Computed values

Ga$_6$P$_5$As (space group P31m), Sn$_\text{P}$ (site 2 of 2), 1 out of 15; N12; substitution energy: 2.37 eV
ordered In$_{0.5}$Al$_{0.5}$P$_{0.5}$As$_{0.5}$ (space group I2$_1$2$_1$2$_1$), Sn$_\text{Al}$, 1 out of 8; DFT (r2SCAN); unit cell dimension a: 5.842 Å; b lattice parameter: 5.843 Å; lattice constant c: 11.54 Å; average bond length at the dopant site (4 nearest neighbors): 2.609 Å; per-atom volume change ΔV/V$_0$: 1.991 %
SrCo$_2$GeP (space group I4mm), neutral Co$_\text{i}$, relative to the pure elements, supercell of 25 atoms; PET-OMat-S (machine-learned potential); defect formation energy: 1.53 eV
LuPd$_2$Si$_2$ (space group I4/mmm), neutral Va$_\text{Pd}$, calculated in a cell of 25 atoms; DFT (r2SCAN); density of states within about 0.4 eV of the Fermi energy: 0.434 states/eV per atom
Nb$_5$PdSe$_8$ (space group Pm), two solute atoms far from each other; GFN1-xTB (tight binding) (remark: doubtful: it includes the strain energy of another functional's geometry); E$_{int}$ of the pair (< 0 for attraction): 0.141 eV
Mn$_3$Cr$_5$Fe$_3$Si$_5$ (space group R3m); DFT (LDA) (remark: doubtful: it includes the strain energy of another functional's geometry); enthalpy of mixing ΔH$_{mix}$ from the Pm-3m end members Mn$_3$Fe$_8$Si$_5$ and Mn$_3$Cr$_8$Si$_5$: -23.31 meV/atom
Hf4TaSe10 (space group P-1), Nb substituting for Hf (site 1 of 2), 1 in 8; SCAN+rVV10 (remark: doubtful: it includes the strain energy of another functional's geometry); substitution energy: 1.96 eV
La$_2$MoO$_6$ (space group I4$_1$/acd), Pt$_\text{Mo}$, 1 out of 4; hybrid DFT (HSE06); calculated gap between the highest occupied and lowest unoccupied levels: 1.544 eV; net spin magnetisation per cell: 2 μB; maximum spin magnetic moment on a single atom: 0.615 μB
Co$_2$Pt$_2$NiRh$_2$ (space group Pm); DFT (r2SCAN) (remark: doubtful: it includes the strain energy of another functional's geometry); enthalpy of formation: 0.03 eV/atom
Na$_3$Cu$_3$P$_2$Se$_8$ (space group P1); PET-OMat-S+D3(BJ) (machine-learned potential); frequency of the highest optical mode at Γ in the computed cell: 403.1 1/cm
Pd2Ni6N (space group Fm-3m); DFT (r2SCAN); unit cell dimension a: 7.341 Å; crystal density: 9.721 g/cm3; mean nearest-neighbor separation: 2.035 Å; minimum atomic pair distance r$_{min}$: 1.875 Å
Mg$_4$Ag$_2$Cu (space group R-3m), neutral Va$_\text{Mg}$ (13-fold site), relative to the pure elements, supercell of 28 atoms; hybrid DFT (HSE06) (remark: doubtful: it includes the strain energy of another functional's geometry); defect formation energy: 1.02 eV
PtPdSi2 (space group P21/m), (010) surface, 3.6 Å film; DFT (LDA) (remark: doubtful: it includes the strain energy of another functional's geometry); γ$_{surf}$: 1.65 J/m2
calcium metagermanate perovskite (space group Pnma), As$_\text{Ge}$, 1 out of 8; hybrid DFT (HSE06); calculated widest band gap in the vicinity of the Fermi level: 3.039 eV; calculated gap between the highest occupied and lowest unoccupied levels: 0.000 eV
Sr$_3$Cu$_2$Fe$_2$As$_4$ (space group P-3m1); hybrid DFT (HSE06); density of states within about 0.4 eV of the Fermi energy: 0.155 states/eV per atom; spin polarisation of the electronic states near the Fermi level: -40.84 %; maximum spin magnetic moment on a single atom: 3.534 μB
ordered In$_{0.6}$Al$_{0.4}$P$_{0.2}$Sb$_{0.8}$ (space group Cm), (010)-oriented surface, film 8.8 angstroms in thickness; DFT (PBEsol); EA: 4.01 eV